With HSE06 on r2SCAN geometries, we obtain for an O atom (bonded to 4 Zn; 3.60 Å from the defect) at an O vacancy holding two H (charge +2; as one H on metal and a hydroxyl; the missing O was bonded to 1 In and 3 Zn; nearest metals Zn at 1.9 Å, Zn at 2.2 Å, In at 2.3 Å, Zn at 2.8 Å and Zn at 3.1 Å) in amorphous In-Zn oxide (In:Zn = 1:5) (remark: such values missed their lab check; a learned potential made the glass) a ¹⁷O quadrupolar coupling constant C_Q of 3.50 MHz.

Calculations on the aqueous reaction H3PO4 + Si(OH)4 → H2O + Si(OH)3(OP(O)(OH)2) (undissociated molecules at 1 mol/L in pure water, no explicit solvent) with r2SCAN-D4/SMD//B3LYP-D4 (remark: checked against only a few measurements) yield a Gibbs free energy of reaction at 25 °C of 8.4 kJ mol⁻¹.

With HSE06 ΔSCF on r2SCAN+rVV10 geometries, we obtain for a surface Si atom (bonded to 4 O, and to O of the adsorbate; 1.4 Å below the adsorbate-free surface's top heavy atom) beside intact adsorbed RuO4 on amorphous SiO$_2$ after drying, with 1.4 free OH/nm² and exposed, strained Si centers (coverage 0.69 per nm²) (remark: its lab check passed, but had no case like this; one small patch, and a learned potential made the glass; the surface is metastable, as it has a lower form) an E$_B$(Si 2p3/2) (adsorbate-free surface E$_{vac}$ = 0, calibrated to one experimental line) of 109.51 eV and an E$_B$(Si 2p3/2) − E$_B$(substrate Si 2p3/2) of 0.66 eV.

Calculations on the reaction H(g) + H* → H2(g) (abstraction by a radical) at a surface Si atom on H-passivated 4H-SiC(0001) (0.98 nm² cell) with ωB97M-V//r2SCAN+rVV10 (remark: not checked against measurements) yield a pre-reaction adsorption energy, negative when bound of 0.06 eV, an E$_{rxn}$ (separated products vs. separated reactants) of -0.53 eV, a pre-desorption reaction energy, from separated reactants to adsorbed products of -0.57 eV and a desorption energy of the gas-phase product of 0.04 eV.